DFT-PBEsol run on a-RuSi, rapidly cooled from the liquid state (remark: a learned potential made the glass) finished: closest Ru···Ru contact = 2.52 Å, minimum Ru–Si interatomic distance = 2.24 Å, closest Si···Si contact = 2.37 Å